Within r2SCAN, CaLa4Mg2 [R-3m] is found to have a mean atoms-in-molecules (AIM) charge on Ca of 1.22 e, a mean atoms-in-molecules (AIM) charge on La of 0.19 e and a mean atoms-in-molecules (AIM) charge on Mg of -0.99 e.
Rb2MnSe2 [Ibam] was studied in r²SCAN+rVV10, where its mean atoms-in-molecules (AIM) charge on Rb equals 0.79 e, its mean atoms-in-molecules (AIM) charge on Mn equals 1.03 e and its mean atoms-in-molecules (AIM) charge on Se equals -1.30 e.
Within r2SCAN, YIr6Si4 [P-6m2] is found to have a mean atoms-in-molecules (AIM) charge on Y of 1.84 e, a mean atoms-in-molecules (AIM) charge on Ir of -1.12 e and a mean atoms-in-molecules (AIM) charge on Si of 1.22 e.
Sr2Pt2Au [C2/c] was studied in r2SCAN, where its mean atoms-in-molecules (AIM) charge on Sr equals 1.38 e, its mean atoms-in-molecules (AIM) charge on Pt equals -1.01 e and its mean atoms-in-molecules (AIM) charge on Au equals -0.75 e.
Within r2SCAN, DyWC2 [Pnma] is found to have a mean atoms-in-molecules (AIM) charge on Dy of 1.73 e, a mean atoms-in-molecules (AIM) charge on W of 1.61 e and a mean atoms-in-molecules (AIM) charge on C of -1.67 e.
Ag2ZnAl [Cm] was studied in r2SCAN, where its mean atoms-in-molecules (AIM) charge on Ag equals -0.49 e, its mean atoms-in-molecules (AIM) charge on Zn equals 0.08 e and its mean atoms-in-molecules (AIM) charge on Al equals 0.91 e.
Within r2SCAN, Ba2B2O5 [P-1] is found to have a mean atoms-in-molecules (AIM) charge on Ba of 1.64 e, a mean atoms-in-molecules (AIM) charge on B of 2.40 e and a mean atoms-in-molecules (AIM) charge on O of -1.61 e.
Within r2SCAN, SrCaIn4O8 [R3m] is found to have a mean atoms-in-molecules (AIM) charge on Sr of 1.58 e, a mean atoms-in-molecules (AIM) charge on Ca of 1.57 e, a mean atoms-in-molecules (AIM) charge on In of 1.90 e and a mean atoms-in-molecules (AIM) charge on O of -1.34 e.
Within r2SCAN, Sc2Mn4Ni3C3 [C2/c] is found to have a mean atoms-in-molecules (AIM) charge on Sc of 1.66 e, a mean atoms-in-molecules (AIM) charge on Mn of 0.79 e, a mean atoms-in-molecules (AIM) charge on Ni of -0.68 e and a mean atoms-in-molecules (AIM) charge on C of -1.48 e.
HgCdTe2 [Pbcn] was studied in r²SCAN+rVV10, where its mean atoms-in-molecules (AIM) charge on Hg equals 0.15 e, its mean atoms-in-molecules (AIM) charge on Cd equals 0.57 e and its mean atoms-in-molecules (AIM) charge on Te equals -0.36 e.
La3Au7Ge4 [C2/m] was studied in r2SCAN, where its mean atoms-in-molecules (AIM) charge on La equals 1.65 e, its mean atoms-in-molecules (AIM) charge on Au equals -0.65 e and its mean atoms-in-molecules (AIM) charge on Ge equals -0.09 e.
Sr2InGa3 [Cm] was studied in r2SCAN, where its mean atoms-in-molecules (AIM) charge on Sr equals 1.31 e, its mean atoms-in-molecules (AIM) charge on In equals -0.62 e and its mean atoms-in-molecules (AIM) charge on Ga equals -0.66 e.